DFT results

compound  symmetry  system  method  remark  result
α-cristobalite SiO2(101) (initially 4.9 F/nm²) after 3.7 (O → 2 F) exchanges per nm²  -  reaction O(surface) + 2 HF(g) → 2 F(surface) + H2O(g), 1.63 nm^2 surface supercell  rev-vdW-DF2//r2SCAN+rVV10  not checked against measurements  mean reaction energy (from zero up to this coverage) -0.72 eV; mean reaction energy (from 2.5 per nm² up to this coverage) -0.60 eV
Si–O bond scission by the F⁻ ion in water for the SiH3–OSiH3 cluster model of hydrogen silsesquioxane (HSQ)  -  associative pathway, 3 additional explicit waters, etchant concentration 1 mol/L  ωB97M-V/C-PCM//B3LYP-D4  this method missed its lab check  Gibbs energy of the reactant complex relative to the separated reactants (25 °C) 43.9 kJ/mol; Gibbs energy of the intermediate relative to the separated reactants (adduct, 25 °C) 16.7 kJ/mol; Gibbs energy of the product complex relative to the separated reactants (25 °C) 33.2 kJ/mol
solid Ru(C5F5)(C5H5) (C5F5 has SMILES Fc1c(F)c(F)[c-](F)c1F)  -  hypothetical P21/m molecular crystal with 2 formula units in the primitive cell, packing taken from the Fe analog  rev-vdW-DF2  this method missed its lab check on differences between like compounds; probably too high, as the crystal has no thermal expansion or disorder  sublimation entropy at 298 K and 1 bar 185 J/(mol K)
reaction Ir(C2H4)2Cp(g) + 125/12 O2(g) → Ir(s) + 9 CO2(g) + 11/3 H2(g) + 17/6 H2O(g)  -  -  RPBE//rev-vdW-DF2  this method missed its lab check, putting depositions too far uphill  electronic reaction energy -42.70 eV; reaction free energy with each gas at 1 bar (200 °C) -45.17 eV; reaction free energy with each gas at 1 bar (300 °C) -45.61 eV; reaction free energy with each gas at 1 bar (400 °C) -46.07 eV
monoclinic Ga2O3  -  zinc hopping between interstitial positions, path: the lowest for long-range travel along one line, charge +2  r²SCAN  an unconfirmed saddle; not checked against measurements  migration barrier 0.57 eV
manganese cluster (n = 3) on a bare TiN(100) substrate  -  unreacted on the surface  PBEsol  the same calculation in r2SCAN+rVV10 missed its lab check; its magnetic state differs between methods  energy of the heaped or upright form less the flat-lying form 0.15 eV
Si2 W1  I4/mmm  B bound to the Si vacancy, B coordination: 5 Si + 5 W  RPBE on rescaled r2SCAN geometries  not checked against measurements  binding energy of interstitial B to the vacancy (positive if they attract, without zero-point energy) 3.08 eV; binding energy of interstitial B to the vacancy (positive if they attract, with zero-point energy from r2SCAN) 3.14 eV
a-In–Ga–Zn–O with cation ratio In:Ga:Zn = 3:1:1  -  O atom (bonded to 2 In and 1 Zn; 2.73 Å from the defect) at an O vacancy holding two H (charge +2; as one H on metal and a hydroxyl; the missing O was bonded to 2 In and 2 Zn; nearest metals In at 2.0 Å, Zn at 2.2 Å, In at 2.4 Å, Zn at 2.7 Å and Zn at 3.1 Å)  r²SCAN  not checked against measurements; a learned potential made the glass; without the cell's charged background, about 0.2 eV higher per unit of positive charge; with the core hole its sign may differ  initial-state O 1s binding-energy shift (relative to its element's mean in the defect-free film) -0.33 eV; initial-state O 1s binding-energy shift (relative to the same atom without the defect) 0.21 eV
amorphous Al2O3 with 7.2 OH/nm²  -  isopropoxodimethylaluminium adsorbed on a full inhibitor layer of acetic acid (bound by AcOH + OH* → C2H3O2* + H2O; 5.4 per nm²), 1.11 nm² slab cell, gas phase at 10 Pa  transition-state theory on r2SCAN+rVV10  not checked against measurements; one patch of a glass that a learned potential made; the reference layer relaxed to a lower form; the slab has a lower form; with estimated vibrations  log10 of the equilibrium fractional coverage by the intact molecule, ignoring reactions (250 °C) -4.6
clean Ge(001)-2×1, strained by +1.5% in its plane  -  reaction SiH2Cl2(g) → SiHCl2* + H* (dissociative adsorption) at the two atoms of one dimer (bare Ge and bare Ge), 2.64 nm² cell  rev-vdW-DF2//r2SCAN+rVV10  not checked against measurements  adsorption energy before reaction (negative if bound) -0.35 eV; reaction energy (from the separated reactants to the product) -1.33 eV
180° polarization domain wall on the (010) plane of orthorhombic HfO2 (space group No. 29, Pca2_1)  -  under -2% biaxial strain in the plane perpendicular to the polar axis, tetragonal pattern retained, polar layers displaced by ½ unit cell  HSE06 on r2SCAN+rVV10 geometries  not checked against measurements  calculated band gap (of a single domain, on the supercell's k-mesh) 6.11 eV; calculated band gap (with the walls, on the supercell's k-mesh) 6.03 eV; valence band edge relative to a single domain's 0.08 eV; conduction band edge relative to a single domain's 0.00 eV
a-In–Ga–Zn–O with cation ratio In:Ga:Zn = 2:1:3  -  O atom (bonded to 2 In, 1 Ga and 1 Zn; 3.12 Å from the defect) at interstitial H (charge +1; as a hydroxyl; nearest metals Ga at 2.4 Å, In at 2.6 Å, In at 2.7 Å, In at 2.8 Å and In at 3.1 Å)  LAK on r2SCAN geometries  such values missed their lab check; a learned potential made the glass  quadrupole coupling C_Q of ¹⁷O -2.80 MHz
2×1-reconstructed Si0.5Ge0.5(100) surface, one Cl per dimer atom  -  etch step (*Si)SiCl3 + HCl(g) → *SiH + SiCl4(g) (HCl breaking the last Si-Si back bond; once the site has reacted with 2 HCl), 1.22 nm^2 surface supercell  HSE06-D3(BJ)//r2SCAN+rVV10  r2SCAN+rVV10 missed its lab check on barriers; a higher saddle may lie on the way; a lower path may exist; includes the strain of a crowded layer; one random arrangement of the alloy  activation barrier (from the adsorbed state) 1.98 eV; transition-state energy (relative to the separated reactants) 1.80 eV; reverse barrier (from the adsorbed products) 3.58 eV; overall barrier (largest rise from any state to a later one, desorption included) 1.98 eV
reaction Mo((CH3)3CN)2(N(CH3)2)2* → Mo((CH3)3CN)(N(CH3)2)2* + (CH3)3CN* on Si-terminated tetragonal MoSi2(112)  -  -  optB88-vdW//rev-vdW-DF2  the same calculation in rev-vdW-DF2 missed its lab check; only an estimate, as no saddle converged  activation barrier from the adsorbed reactant 1.75 eV; energy of the transition state relative to the gas-phase reactant -1.50 eV
reaction Al(N(CH3)2)(CH3)2* → Al(N(CH3)2)(CH3)* + CH3* on Al/Sc-terminated Al3Sc(111)  -  -  harmonic transition-state theory on optB88-vdW//rev-vdW-DF2  the same calculation in rev-vdW-DF2 missed its lab check on barriers  log10 of the forward rate constant in s⁻¹ (200 °C) 7.1; log10 of the forward rate constant in s⁻¹ (300 °C) 8.1; log10 of the forward rate constant in s⁻¹ (400 °C) 8.9; log10 of the backward rate constant in s⁻¹ (300 °C, per site at unit coverages) 6.6; log10 of the reaction probability per collision from the gas (300 °C) 0.0
(100)-oriented orthorhombic Hf0.5Zr0.5O2 on amorphous Al2O3  -  O atom (bonded to 2 Zr at 2.02 to 2.12 Å and 1 Hf at 2.12 Å; 2.1 Å into the orthorhombic Hf0.5Zr0.5O2 from the interface) in a stack  PBEsol ΔSCF on HSE06 geometries  atoms' shifts narrowly missed their lab check; one small model of the interface; the alloy is an ordered stand-in  core-level O 1s binding-energy shift (relative to the mean line inside the orthorhombic Hf0.5Zr0.5O2) -0.31 eV; initial-state part of the O 1s shift (relative to the mean line inside the orthorhombic Hf0.5Zr0.5O2) -0.39 eV; final-state (screening) part of the O 1s shift (relative to the mean line inside the orthorhombic Hf0.5Zr0.5O2) 0.08 eV